First-principles data

crystal	symmetry	functional	total magnetic moment per atom [μB per atom]
tetragonal Au$_2$LaGe$_2$	No. 139	r2SCAN meta-GGA	0.00
rhombohedral Ta$_6$Na$_2$C$_7$	No. 166	r2SCAN meta-GGA	0.00
orthorhombic bismuth indate	No. 62	HSE06 hybrid DFT	0.00
hexagonal V$_3$LaO$_9$	No. 176	r2SCAN meta-GGA	0.00
Ca2Mg2SeS3	P2/c	r2SCAN meta-GGA	0.00
trigonal Be$_2$ZnS$_3$	No. 144	r2SCAN meta-GGA	0.00
orthorhombic Zr$_2$Si$_3$S	No. 63	r2SCAN meta-GGA	0.00
orthorhombic Mo$_3$NbB$_5$	No. 63	revTPSS	0.00
orthorhombic PtBaAs$_2$	No. 63	r2SCAN meta-GGA	0.00
rhombohedral Al$_9$Ga$_7$SiAs$_{15}$	No. 160	r2SCAN meta-GGA	0.00
orthorhombic Sc$_2$La$_2$Sr$_2$O$_7$S	No. 65	r2SCAN meta-GGA	0.00
tetragonal NiCu$_2$Si	No. 129	r2SCAN meta-GGA	0.00
monoclinic Tc$_2$Cu$_4$Sr$_3$O$_5$S$_4$	No. 12	r2SCAN meta-GGA	0.00
tetragonal SnGe$_4$	No. 88	r2SCAN meta-GGA	0.00
BiAl₇Ga₇CuAs₁₆	C2	HSE06 hybrid DFT	0.00
GaCd₃Cu₈GdGe₃Te₄Se₁₂	Cm	r²SCANh	0.22